{"compound": "ScSn2N3", "space_group": "No. 164", "method": "PET-OMAD-S (machine-learned potential)", "remark": "without LO-TO splitting", "highest phonon wavenumber at q = 0 (without LO–TO splitting) [1/cm]": 480}
{"compound": "Nb5CoSi2", "space_group": "P-4m2", "method": "PBEsol", "remark": "without LO-TO splitting", "highest phonon wavenumber at q = 0 (without LO–TO splitting) [1/cm]": 321}
{"compound": "Lu4CGa2", "space_group": "I4/mmm", "method": "HSE06", "remark": "without LO-TO splitting", "highest phonon wavenumber at q = 0 (without LO–TO splitting) [1/cm]": 483}
{"compound": "RuNi5Cu4", "space_group": "P4/mmm", "method": "PET-OMat-S (machine-learned potential)", "remark": "without LO-TO splitting", "highest phonon wavenumber at q = 0 (without LO–TO splitting) [1/cm]": 278}
{"compound": "GaAl2P3", "space_group": "P3m1", "system": "+1.6% uniaxial strain along [0001]", "method": "r2SCAN", "remark": "without LO-TO splitting", "highest phonon wavenumber at q = 0 (without LO–TO splitting) [1/cm]": 443}
{"compound": "TiWMn4", "space_group": "P-3m1", "method": "SevenNet-0 (machine-learned potential)", "remark": "without LO-TO splitting", "highest phonon wavenumber at q = 0 (without LO–TO splitting) [1/cm]": 314}
{"compound": "Na6Fe2O5", "space_group": "No. 8", "method": "MACE-MPA-0 (machine-learned potential)", "remark": "without LO-TO splitting", "highest phonon wavenumber at q = 0 (without LO–TO splitting) [1/cm]": 602}
{"compound": "Pb4CdSe5", "space_group": "No. 139", "method": "MACE-MPA-0 (machine-learned potential)", "remark": "without LO-TO splitting", "highest phonon wavenumber at q = 0 (without LO–TO splitting) [1/cm]": 179}
{"compound": "FePdSb", "space_group": "No. 129", "method": "PBEsol", "remark": "without LO-TO splitting", "highest phonon wavenumber at q = 0 (without LO–TO splitting) [1/cm]": 242}
{"compound": "TaCoCu4", "space_group": "No. 216", "method": "MACE-MPA-0 (machine-learned potential)", "remark": "without LO-TO splitting", "highest phonon wavenumber at q = 0 (without LO–TO splitting) [1/cm]": 345}
{"compound": "Na4UO5", "space_group": "I4/m", "system": "+2.25% uniaxial strain along [001]", "method": "PBEsol", "remark": "without LO-TO splitting", "highest phonon wavenumber at q = 0 (without LO–TO splitting) [1/cm]": 672}
{"compound": "Pb2CdZnO2S2", "space_group": "P3m1", "method": "rVV10", "remark": "without LO-TO splitting", "highest phonon wavenumber at q = 0 (without LO–TO splitting) [1/cm]": 510}